r²SCAN+U run on CaNiSc4O8 (R3m, No. 160) finished: electron DOS effective mass = 2.4 m₀, effective DOS Nc (T = 300 K) = 9.6e+19 cm^-3, CB1–CB2 separation within the CBM spin channel = 0.00 eV, effective hole mass = 18 m₀, effective hole mass for density of states calculations = 23 m₀, NV (300 K) = 2.7e+21 cm^-3
r2SCAN run on La3Ni6Rh2Pt (R-3m) finished: density of states at the Fermi level = 0.69 per eV per atom
r²SCAN+rVV10 shifted to the HSE06 gap run on Rb3HfS3 (C2/m, No. 12) finished: computed optical absorption onset relative to Eg = 0.22 eV, threshold energy for direct absorption of 10 per micrometer = 1.11 eV, direct contribution to the absorption coefficient at 589 nm = 5.3 per μm, ideal PCE at 0.5 μm absorber thickness (direct transitions only) = 20.9 %
r2SCAN run on Ti10Ge6C (P-31m, No. 162) finished: density of states at the Fermi level = 0.51 per eV per atom
HSE06 run on Cd2Fe(PO4)2 (P-1, No. 2) finished: largest absolute integrated magnetization in any Fe atomic sphere = 3.44 μB
r²SCAN+U run on U2NpO6 (P-3m1, No. 164) finished: magnetic moment at the U site = 1.70 μB, magnetic moment at the Np site = 2.71 μB
r2SCAN run on Cs2Zn3AcF12 (R-3m, No. 166) finished: volume per atom = 16.2 Å³ per atom
r²SCAN+U+rVV10 run on K2MnCl4 (P21/c, No. 14) finished: formation energy relative to the convex hull = 35 meV atom⁻¹, ρ_calc = 2.30 g/cm^3
r2SCAN run on 6H-perovskite Ba3CaSb2O9 finished: average Bader volume per Ba atom = 23.9 Å³, average Bader volume per Ca atom = 10.9 Å³, average Bader volume per Sb atom = 9.0 Å³, average Bader volume per O atom = 14.7 Å³
r2SCAN run on ordered SrSn1.5Ge0.5 (Imm2, No. 44) finished: volume-normalised absorption cross-section of a small spherical particle in water over 400–700 nm = 12 μm²/μm³, volume-normalised absorption cross-section of a small spherical particle in water over 700–1350 nm = 12 μm²/μm³
r2SCAN run on TmCo2Ge2 (I4/mmm, No. 139) finished: G = 81.6 GPa, Young's modulus E = 199 GPa, Poisson's ratio ν = 0.22, ρ_calc = 9.38 g/cm^3, bulk modulus (K) = 117 GPa, universal anisotropy index A^U = 0.09
r²SCAN shifted to the HSE06 gap run on Re2O3(PO4)2 (Pnma, No. 62) finished: a-axis refractive index at 589 nm = 4.35, refractive index along the b axis at 589 nm = 2.08, refractive index along the c axis at 589 nm = 3.79